[r²SCAN] calcium titanium arsenide (Ca4TiAs4) (C2/c): formation energy per atom = -1.3 eV/atom
[r2SCAN+U] VAs2O6 (P1): formation energy per atom = -1.6 eV/atom